First-principles data

compound, symmetry, case, method, remark, solute–vacancy binding enthalpy at 0 K (positive when the pair is bound) [eV]
NV, "P-6m2, #187", "Si diffusion via vacancies, replacing vanadium, with a vanadium-site vacancy as its partner", PBEsol on r2SCAN geometries, not checked against measurements; a structure wasn't relaxed in its final electronic state, 0.55